freestanding Hf0.5Zr0.5O2 membrane with (001) faces and 6 cation layers, derived from the polar oIII polymorph (Pca2_1), polar along c, Hf and Zr alternating plane by plane, 1×2 supercell, 2 OH⁻ added to the positive end and 2 H⁺ added to the negative end of the polarization, 2 Ga replacing Hf and 1 missing O per 53 Å² cell, dopants placed in the outermost cation layer at the negative end | r2SCAN+rVV10 (remark: not checked against measurements; includes a lasting rearrangement of the host) | average ECN of Ga 4.5 | ⟨d_bond⟩ of Ga 1.944 Å | ⟨q_Bader⟩ of Ga 1.92 e | Ga–Ga NN distance 3.72 Å | minimum Ga–oxygen vacancy separation 2.52 Å | mean change of the bond vectors well away from the dopants 0.01 Å